Simulation summary

substitutional Cl at the O site in amorphous InGaZnO4 quenched at 3 K/ps, O site coordinated by one Ga (1.85 Å), one Zn (1.96 Å) and two In (2.16, 2.38 Å) in the pristine host | r2SCAN meta-GGA (remark: a learned potential made the glass; not checked against measurements; one site in one model) | Fermi level, counted upwards from the conduction band minimum, at which the ion takes two electrons and parts into a neutral O vacancy and a distant ion (charge +1) 0.39 eV